{"compound": "3C-CSi (110) surface", "space_group": "No. 216", "system": "4.6-Å-thick slab passivated with hydrogen", "method": "LDA", "remark": "doubtful: it includes the strain energy of another functional's geometry", "surface energy relative to the bulk and H2 molecules [J/m²]": -0.405}
{"compound": "CdHfO3", "space_group": "No. 161", "system": "In substituting for Hf, 1 out of 6", "method": "r²SCAN+rVV10", "remark": "doubtful: the moment doesn't fit the electron count, so bands are partly filled on this k-mesh", "net spin moment of the cell [μB]": 0.800, "largest spin moment on one atom [μB]": 0.118}